Formula, Space group, System, Functional, Remark, Result
GeO2/Ge(001), -, O atom (bonded to 1 Ge at 1.65 Å; 0.0 Å from the defect's centre; 5.1 Å into the amorphous GeO2 from the interface) at an O dangling bond (backed by one Ge) (charge -1; 5.1 Å into the amorphous GeO2 from the interface) in a stack, HSE06 ΔSCF, atoms' shifts narrowly missed their lab check; one small model of the interface, core-level O 1s binding-energy shift (relative to the mean line inside the amorphous GeO2 without the defect) -4.02 eV
α-cristobalite SiO2(101) with a single-silanol density of 4.9 nm⁻², -, "band of the Si-O stretch of OH bonded to Hf and Si (one mode per cell) at the reacting site after the step O-HfCl2(OH)* + H2O → O-HfCl(OH)2* + HCl (earlier: HfCl4 binds at O-H and loses Cl as HCl, then H2O replaces the grafted group's Cl with OH, releasing HCl), 1.6 nm² cell", rev-vdW-DF2, the product may have lower forms, mean length of the stretching bonds 1.683 Å
additional F atom in a-Cu50Ta50, -, "in one cell, at the most stable site, with nearby atoms Ta 2.11, Ta 2.15, Ta 2.24, Ta 2.57 Å away, without zero-point energy", PBEsol on rescaled r2SCAN geometries, not checked against measurements; a learned potential made the glass, "solution energy at the most stable site (per atom, from F2 gas) -2.42 eV"
GaF3(01-12) at its sixfold site, -, "ligand transfer F* + SiHCl(CH3)2 → Cl* + SiHF(CH3)2, which hands Cl to a top Ga atom (originally bonded to 6 F), 2.01 nm² cell", rev-vdW-DF2//r2SCAN+rVV10, not checked against measurements, energy of the most strongly bound state found (relative to the separated reactants) -1.78 eV; reaction energy (from the most strongly bound state found to the separated products) 1.19 eV
near-interface V_Si in the HfO2/SiO2/Si(001) gate stack, -, "3.0 Å into the Si from interface 1, the upper (001) face of Si against SiO2, at a site bonded to 4 Si", r2SCAN meta-GGA, one site in one model; a nearby site is lower; a lower state of another sort isn't counted; not converged with the cell's size; the same calculation in HSE06 missed its lab check, transition level above valence band of Si (+1/0) 0.05 eV; transition level above valence band of Si (-1/-2) 0.68 eV
"amorphous multicomponent oxide with In, Ga and Zn cations in a mole ratio of 4:1:1", -, "O atom (neighbours Ga at 1.89 Å (which has 4 O), Ga at 1.89 Å (4 O), In at 2.27 Å (5 O), In at 2.28 Å (6 O); 2.49 Å from the defect) at an O vacancy (charge +2; the missing O was bonded to 3 In and 1 Ga; nearest metals Ga at 2.3 Å, In at 2.6 Å, In at 2.6 Å, In at 2.6 Å and Zn at 2.7 Å)", r2SCAN meta-GGA, such values missed their lab check; a learned potential made the glass, quadrupole coupling C_Q of ¹⁷O 2.06 MHz; field-gradient asymmetry η 0.79
the third transition state in the aqueous cleavage of the Si-N bond of Si(NH2)3-N(SiH3)2 (a cluster model of silicon nitride) by H2O2 (keeping its O-O bond), -, "3 further explicit waters, etchant at 1 mol/L, associative path; at this point: Si-O forms and H transfer", B3LYP-D4/C-PCM, -, Si-N distance (bond to the leaving group) 1.782 Å; magnitude of the imaginary frequency 122 cm-1; Si-O distance (forming bond) 2.303 Å; angle between the forming bond and the bond to the leaving group 171 degrees
an extra Ir atom in hydrogenated amorphous silicon carbide (SiC:H) with 42% H, -, Fermi level at mid-gap, HSE06 on r2SCAN geometries, not checked against measurements; the glass is a bond-switching model; no lower charge was tried, most stable charge state -1 e
amorphous Ga2O3, -, "O atom (bonded to 3 Ga; 2.65 Å from the defect) at an O vacancy holding one H (charge +1; as H on metal; the missing O was bonded to 3 Ga; nearest metals Ga at 1.9 Å, Ga at 2.0 Å, Ga at 2.4 Å, Ga at 2.8 Å and Ga at 3.6 Å)", HSE06 on r2SCAN geometries, such values missed their lab check; a learned potential made the glass, quadrupole coupling C_Q of ¹⁷O 6.21 MHz
one C atom on a free-standing trigonal-prismatic (1H) WS2 monolayer with one missing S in each face at the closest possible spacing, -, -, rev-vdW-DF2 on r2SCAN+rVV10 geometries, barely checked against measurements, "binding energy (at its deepest site, against the free atom, positive if bound) 7.98 eV; energy relative to an adatom on the pristine sheet (at its deepest site) -6.13 eV"
cobalt substituted for titanium at the (101) twin boundary in C54-structured TiSi2, -, "substituting on the most open Ti site, one solute atom per 0.80 nm², with a the shortest axis and c the longest", r2SCAN meta-GGA, not checked against measurements, segregation energy from a substitutional site in bulk TiSi2 (negative if bound) -0.14 eV
bond scission in SiClI3* yielding SiClI2* + I* on Si-terminated HfSi(210) (axes chosen so that b < c < a), -, -, rev-vdW-DF2, it probably has a faster way to split, Si-I distance in the transition state (breaking bond) 3.41 Å; magnitude of the transition state's imaginary frequency (rigid slab) 16 cm-1; net Bader charge on the adsorbate in the transition state -1.44 e; zero-point correction to the forward barrier 0.00 eV
Ru at the coincidence interface of Cu(111) with Ta-terminated rock-salt TaN(111), -, "one solute atom per 0.72 nm², matched at 13:9 surface cells, rotated by 13.9°, TaN strained by -2.3% and -2.3%", r2SCAN meta-GGA, "this method missed its lab check; an idealized interface, with no sites tried inside the TaN; the partner has distorted; the conductor would break within itself first", Rice-Wang change in the work of separation per solute atom (negative if embrittling) (solute on the Cu fracture surface) 0.92 eV; change in the work of separation per area (solute on the Cu fracture surface) 0.20 J/m²
"Ca and Si co-doped wurtzite AlN (16.7% and 16.7% of cation sites, respectively)", -, "(0001) film at +3% biaxial strain, one quasi-random Al32Ca8Si8N48 cell, uniform polarization reversal through the layered hexagonal structure", HSE06 on r2SCAN+rVV10 geometries, not checked against measurements, switching barrier 313.9 meV per formula unit
rhombohedral Bi2Se3, R-3m, "Ta on Bi's site, with the pure elements as reservoirs", HSE06 hybrid DFT, a hybrid suits this metal reservoir poorly; not checked against measurements, formation energy with Fermi level in mid gap -1.37 eV; most stable charge with Fermi level in mid gap 2 e; formation energy with Fermi level at valence band top (charge +2) -2.21 eV
gas-phase ion-pair formation e⁻ + Ta(NtBu)Br → Ta(NtBu)⁺ + Br⁻ + e⁻, -, -, CCSD(T)//ωB97X-D3(BJ), not checked against measurements; a ground state's spin is unsure, thermochemical threshold energy at 0 K 7.47 eV
vacant O site with N introduced at the defect near the boundary between Al2O3 and (001)-oriented Si, -, "0.2 Å into the amorphous Al2O3 from interface 1, the upper (001) face of Si against Al2O3", HISS, one site in one model; shallow levels aren't counted, stable charge with the Fermi level at the VBM of Si 0.00 e; stable charge with the Fermi level at the CBM of Si -1 e
In-Zn-O in the amorphous phase (In:Zn at. ratio 5:1), -, "O atom (bonded to 4 In at 2.11 to 2.36 Å), defect-free, quenched sample 3", HSE06 on r2SCAN geometries, such values missed their lab check; a learned potential made the glass, quadrupole coupling C_Q of ¹⁷O 2.15 MHz
a-Hf0.5Zr0.5O2-coated a-SiO2, -, Zr atom (bonded to 6 O at 1.96 to 2.52 Å; 1.8 Å from the defect's centre; 2.3 Å into the amorphous Hf0.5Zr0.5O2 from the interface) at an O vacancy (charge +2; 2.7 Å into the amorphous Hf0.5Zr0.5O2 from the interface) in a stack, PBEsol ΔSCF on HSE06 geometries, atoms' shifts narrowly missed their lab check; one small model of the interface; includes a wider rearrangement of the stack; atoms move off their sites, core-level Zr 3d binding-energy shift (relative to the mean line inside the amorphous Hf0.5Zr0.5O2 without the defect) 0.44 eV; initial-state part of the Zr 3d shift (relative to the mean line inside the amorphous Hf0.5Zr0.5O2 without the defect) 0.36 eV; final-state (screening) part of the Zr 3d shift (relative to the mean line inside the amorphous Hf0.5Zr0.5O2 without the defect) 0.08 eV
ordered Mg0.5Zn0.5O, Pmc2_1, "point defect F_O, an ordered alloy, on the 2a site with 2 Mg + 2 Zn neighbours at a mean 1.98 Å", r2SCAN meta-GGA, -, Bader charge of the F atom (defect charge +1) -0.90 e
amorphous Ga-Zn oxide (Ga:Zn = 1:2), -, "Zn atom (bonded to 4 O; 2.87 Å from the defect) at interstitial H (charge +1; as a hydroxyl; nearest metals Zn at 2.4 Å, Zn at 2.4 Å, Zn at 2.4 Å, Ga at 2.6 Å and Zn at 2.8 Å)", r2SCAN meta-GGA, such values missed their lab check; a learned potential made the glass; includes a lasting rearrangement of the glass, quadrupole coupling C_Q of ⁶⁷Zn 26.9 MHz; field-gradient asymmetry η 0.15
reaction CO2* → CO* + O* on Ir(211) precovered with 7.3 CO per nm², -, 1.09 nm² cell, harmonic transition-state theory on r2SCAN+rVV10//rev-vdW-DF2, "the same calculation in rev-vdW-DF2 missed its lab check on clean surfaces' barriers; the layer rearranges into a lower form than its reference; the layer has a lower arrangement that the search missed; the barrier may be too high, as the path starts above the reactants' lowest state; counts from the reactant's rearranged layer", log10 of the forward rate constant in s⁻¹ (200 °C) 3.0; log10 of the forward rate constant in s⁻¹ (300 °C) 4.9; log10 of the forward rate constant in s⁻¹ (400 °C) 6.2
free-standing rock-salt (Fm-3m) AlN(100) slab with 8 cation layers, -, "2×2 cell, with 2 HF taken up on each face per 32 Å² cell", r2SCAN on r2SCAN+rVV10 geometries, not checked against measurements; it may have no barrier to the lower form; only metastable, "surface energy (mean of both faces, relative to the crystal and free HF at 0 K) 0.0 J/m2; energy relative to the bulk wurtzite (P63mc) phase and free HF at 0 K 337.0 meV per cation; energy change from the bare film (per HF taken up, negative if favorable) -1.513 eV"
coherent Si0.5Ge0.5/Si(001) heterostructure with Si0.5Ge0.5 strained to the substrate, -, Si atom (bonded to 3 Si at 2.35 to 2.39 Å; 2.1 Å from the defect's centre; 0.7 Å into the Si0.5Ge0.5 from the interface) at a Si vacancy (charge -1; spin moment 1 μB; 2.1 Å into the Si0.5Ge0.5 from the interface) in a stack, PBEsol ΔSCF on HSE06 geometries, "atoms' shifts narrowly missed their lab check; one small model of the interface; includes a move of the unpaired electrons, which photoemission may not show; the frozen core made Si's shifts 12% too large in test molecules", final-state (screening) part of the Si 2p shift (relative to the same atom without the defect) -0.42 eV